| crystal | symmetry | case | functional | remark | result |
|---|---|---|---|---|---|
| HgSTe (Te content 61.9%) | P3_221 | randomly mixed alloy | r2SCAN+rVV10 | - | mixing enthalpy 26.4 meV atom⁻¹; interaction parameter Ω 0.224 eV per shared site; density 8.50 g/cc; excess volume relative to Vegard's law 1.7 % |
| La(Rh0.25Co0.75)2Ge2 | I4/mmm | randomly mixed alloy | DFT (r2SCAN) | - | mixing enthalpy 1.6 meV atom⁻¹; interaction parameter Ω 0.021 eV per shared site; density 7.94 g/cc; excess volume relative to Vegard's law 0.4 % |
| (Sc0.896Lu0.104)2O3 | Ia-3 | randomly mixed alloy | DFT (r2SCAN) | - | mixing enthalpy 5.8 meV atom⁻¹; interaction parameter Ω 0.154 eV per shared site; density 4.53 g/cc; excess volume relative to Vegard's law 0.0 % |
| Sr1.125Ca1.875SiO | Pnma | randomly mixed alloy | r2SCAN+rVV10 | The cell didn't keep the structure that is given, since the atoms of one kind of site moved 0.30 Å together, so its values are those of a distorted form | mixing enthalpy 20.9 meV atom⁻¹; interaction parameter Ω 0.149 eV per shared site; density 3.24 g/cc; excess volume relative to Vegard's law 0.3 % |
| (Nb0.25V0.75)2CAs | P6_3/mmc | randomly mixed alloy | DFT (r2SCAN) | - | mixing enthalpy 30.7 meV atom⁻¹; interaction parameter Ω 0.328 eV per shared site; density 6.98 g/cc; excess volume relative to Vegard's law 0.7 % |
| NiAlSc (Sc content 76.7%) | Pm-3m | randomly mixed alloy | DFT (r2SCAN) | - | mixing enthalpy 20.3 meV atom⁻¹; interaction parameter Ω 0.227 eV per shared site; density 5.63 g/cc; excess volume relative to Vegard's law 0.4 % |
| (W0.25Fe0.75)2B | I4/mcm | randomly mixed alloy | DFT (r2SCAN) | - | mixing enthalpy 95.7 meV atom⁻¹; interaction parameter Ω 0.765 eV per shared site; spin magnetisation per atom 1.14 μB per atom; density 10.25 g/cc; excess volume relative to Vegard's law 2.0 % |
| Ca2Ni0.25Co0.75WO6 | P2_1/c | randomly mixed alloy | r2SCAN+U | - | mixing enthalpy 0.2 meV atom⁻¹; interaction parameter Ω 0.008 eV per shared site; density 5.99 g/cc; excess volume relative to Vegard's law 0.0 % |
| Cr0.75Ta0.25B2 | P6/mmm | randomly mixed alloy | DFT (r2SCAN) | - | mixing enthalpy 9.3 meV atom⁻¹; interaction parameter Ω 0.148 eV per shared site; density 7.11 g/cc; excess volume relative to Vegard's law 1.3 % |
| Ti0.75Re0.25 | P6_3/mmc | randomly mixed alloy | DFT (r2SCAN) | The cell didn't keep the structure that is given, since the atoms of one kind of site moved 0.41 Å together, its atoms lie 0.40 Å (rms) from their sites and it was strained by 11%, so its values are those of a distorted form | mixing enthalpy -198.6 meV atom⁻¹; interaction parameter Ω -1.059 eV per shared site; density 8.50 g/cc; excess volume relative to Vegard's law -1.2 % |
| Ca0.25Sc0.75Cu2Si2 | I4/mmm | randomly mixed alloy | DFT (r2SCAN) | - | mixing enthalpy 5.3 meV atom⁻¹; interaction parameter Ω 0.142 eV per shared site; density 5.07 g/cc; excess volume relative to Vegard's law -0.1 % |
| Sn0.636Zr0.364Se2 | P-3m1 | randomly mixed alloy | r2SCAN+rVV10 | - | mixing enthalpy 43.2 meV atom⁻¹; interaction parameter Ω 0.560 eV per shared site; density 5.60 g/cc; excess volume relative to Vegard's law 1.1 % |
| Ir0.75Ti0.25O2 | P42/mnm | random alloy | DFT (r2SCAN) | Its Ir was calculated without spin, though such an ion may have a moment. In our three tests the state with spin was the lower, so these values may be a wrong state's | mixing enthalpy 29.8 meV atom⁻¹; interaction parameter Ω 0.477 eV per shared site; density 9.82 g/cc; excess volume relative to Vegard's law 0.4 % |
| (Ga0.9585Co0.0415)2O3 | C2/m | randomly mixed alloy | DFT (r2SCAN) | - | mixing enthalpy 2.0 meV atom⁻¹; interaction parameter Ω 0.123 eV per shared site; spin magnetisation per atom 0.00 μB per atom; density 5.93 g/cc; excess volume relative to Vegard's law -0.2 % |
| Ta2V0.917Ni0.083O6 | P4_2/mnm | randomly mixed alloy | r2SCAN+U | - | mixing enthalpy 0.2 meV atom⁻¹; interaction parameter Ω 0.022 eV per shared site; density 8.12 g/cc; excess volume relative to Vegard's law -0.1 % |
| Hf0.733Zr0.267S3 | P2_1/m | randomly mixed alloy | r2SCAN+rVV10 | - | mixing enthalpy 0.1 meV atom⁻¹; interaction parameter Ω 0.003 eV per shared site; density 5.07 g/cc; excess volume relative to Vegard's law 0.1 % |
| Si0.933Ir0.067C | F-43m | randomly mixed alloy | DFT (r2SCAN) | - | mixing enthalpy 83.9 meV atom⁻¹; interaction parameter Ω 2.696 eV per shared site; density 4.03 g/cc; excess volume relative to Vegard's law 0.6 % |
| CdGe0.375Si0.625P2 | I-42d | random alloy | DFT (r2SCAN) | - | mixing enthalpy 1.0 meV atom⁻¹; interaction parameter Ω 0.018 eV per shared site; density 4.19 g/cc; excess volume relative to Vegard's law 0.0 % |
| B0.625Ga0.375N | P6_3/mmc | randomly mixed alloy | r2SCAN+rVV10 | The cell didn't keep the structure that is given, since its atoms moved up to 1.1 Å from their sites, so its values are those of a distorted form | mixing enthalpy 215.5 meV atom⁻¹; interaction parameter Ω 1.839 eV per shared site; density 3.82 g/cc; excess volume relative to Vegard's law 3.0 % |
| Cu2CdSnTe3.6Se0.4 | I-42m | random alloy | r2SCAN+rVV10 | - | mixing enthalpy 4.5 meV atom⁻¹; interaction parameter Ω 0.100 eV per shared site; density 6.05 g/cc; excess volume relative to Vegard's law 0.0 % |
| Pt2Si0.75Sn2.25 | P6_3/mmc | randomly mixed alloy | DFT (r2SCAN) | - | mixing enthalpy 44.8 meV atom⁻¹; interaction parameter Ω 0.398 eV per shared site; density 11.12 g/cc; excess volume relative to Vegard's law 1.0 % |
| Ga0.75Fe0.25P | F-43m | randomly mixed alloy | DFT (r2SCAN) | - | mixing enthalpy 37.7 meV atom⁻¹; interaction parameter Ω 0.403 eV per shared site; density 4.03 g/cc; excess volume relative to Vegard's law 3.5 % |
| Gd0.75Ho0.25TaO4 | P2/c | random alloy | DFT (r2SCAN) | - | mixing enthalpy 1.1 meV atom⁻¹; interaction parameter Ω 0.037 eV per shared site; total spin moment without the Ho 4f contribution 0.00 μB per atom; density 8.96 g/cc; excess volume relative to Vegard's law 0.0 % |
| Cr0.75V0.25B | Cmcm | randomly mixed alloy | DFT (r2SCAN) | - | mixing enthalpy 2.0 meV atom⁻¹; interaction parameter Ω 0.021 eV per shared site; density 6.17 g/cc; excess volume relative to Vegard's law -0.3 % |